{"formula": "TaLiN2", "sg": "No. 122", "xc": "DFT (PBEsol)", "remark": "without LO-TO splitting", "ω_max(Γ) [cm⁻¹]": 917}
{"formula": "Y4AsBiSb2", "sg": "Cmmm", "case": "-1.2% biaxial strain in the (001) plane", "xc": "r2SCAN meta-GGA", "remark": "without LO-TO splitting", "ω_max(Γ) [cm⁻¹]": 195}